First-principles data

Formula  Symmetry  Method  Remark  Maximum zone-center phonon frequency (no LO-TO splitting) [cm-1]
MoZn2Ga  P4/mmm  PET-OMat-S (machine-learned potential)  without LO-TO splitting  225
In2GaP2As  Cm  PET-OMat-S (machine-learned potential)  without LO-TO splitting  334